Calculated properties

With r2SCAN ΔSCF on r2SCAN+rVV10 geometries, we obtain for a C atom (bonded to 3 H, N and Hf) of intact adsorbed Hf(NEtMe)4 on hydroxylated monoclinic HfO2(-111) surface (2.3 terminal OH/nm², 2.3 bridging OH/nm²) (coverage 0.76 × 10¹⁴ cm⁻²) (remark: not checked against measurements) a C 1s binding-energy shift relative to gas-phase Hf(NEtMe)4 (C bonded to 3 H and N), averaged over 4 atoms of this kind of -0.80 eV, an initial-state contribution to the C 1s core-level binding-energy shift relative to C bonded to 3 H and N in gaseous Hf(NEtMe)4, averaged over 4 such atoms of 0.45 eV and a C 1s CLS final-state contribution (ref. C bonded to 3 H and N, gaseous Hf(NEtMe)4, mean over 4 such atoms) of -1.25 eV.
Calculations on a C atom (in a molecule with no bond to the surface; bonded to 3 H and C; one of 2 alike) of intact adsorbed iPrOH on a-Si3N4 with 4.3 NH2/nm² and 4.3 NH/nm² (coverage 0.86 × 10¹⁴ cm⁻²) with HSE06 ΔSCF on r2SCAN+rVV10 geometries (remark: not checked against measurements; one small patch, and a learned potential made the glass; the surface is metastable, as it has a lower form) yield a C 1s BE shift relative to C bonded to 3 H and C in isolated gas-phase IPA, 2-atom average of -1.46 eV.